DFT results

tetragonal Ca3PbCu4As4F4 [#107]
functional: r²SCAN
remark: doubtful: the cell and its end members may not have kept one structure
CaCuAsF–PbCuAsF mixing energy (P4/nmm endmembers as reference): -5.916 meV per atom